According to DFT-PBE, AgSbSeTe in P3m1 (-1% equibiaxial strain in (0001)) has an energy relative to the unstrained cell of 1.285 meV/atom and a mean in-plane stress, positive in tension of -0.771 GPa.
According to DFT-PBEsol, In2AlP3 in I-4m2 (using the In2AlAs3 cell parameters) has a shear modulus (Hill average) of 34.11 GPa, a Young's modulus (Hill average) of 80.90 GPa, an elastic constant C11 of 94.04 GPa, an elastic constant C12 of 8.95 GPa and an elastic constant C13 of 26.54 GPa.